Compound	Case	Functional	Minimum P–W separation [angstrom]	P solute Bader net charge [e]	Expansion normal to the boundary relative to the clean boundary [angstrom]
P at the Σ5 (210)[001] symmetric tilt grain boundary in bcc W	substituting for W, 1.11 solute atoms per nm²	r2SCAN	2.44	-1.31	-0.03